| Formula | Symmetry | System | Theory | Remark | Theoretical energy band gap [eV] |
|---|---|---|---|---|---|
| Ba₄Sr₃MgSn₄ | Pm | - | PBEsol+D3(BJ) | doubtful: the gap is so narrow that the bands may be crossed or inverted | 0.03 |
| MoWPt4Si6 | Pm | - | HSE06 | - | 0.00 |
| FePtPd3Ir3 | Pmm2 | on the lattice of FePtPd3Ni3 | GAM | - | 0.00 |
| Te₃Se₄ | C2/m | under an applied pressure of 1.5 GPa | PBEsol+D3 | - | 0.00 |
| C₄H₆S₂ | P2₁/c | - | HSE06+D3 | - | 2.75 |
| Cu₄Hf₂Se₅S | Pm | - | HSE06 | - | 1.10 |
| YPd₂Tl₃ | P6/mmm | - | HSE06 | - | 0.00 |
| C5H8O3 | C2/c | - | r²SCAN+D3(BJ) | - | 6.79 |
| Lu3O | R-3c | - | vdW-DF2 | - | 0.00 |
| BeCdSeTe | P3m1 | - | PBE0 | - | 2.90 |
| AsBi | C2/m | - | MS-B86bl | - | 0.00 |
| cubic double perovskite ScPb₂TaO₆ | - | under an applied pressure of 6 GPa | optB88-vdW | - | 2.68 |
| Hg₂ZnSb₂ | P3m1 | -1% isotropic strain within the (0001) plane | HSE06 | - | 0.00 |
| Cs₃FeO₄ | I4/mmm | - | HSE06 | - | 1.00 |
| Mo4NbN4 | I4/m | - | HSE06 | - | 0.00 |
| VNiPd | Pmmn | in the unit cell of NbNiPd | PBEsol | - | 0.00 |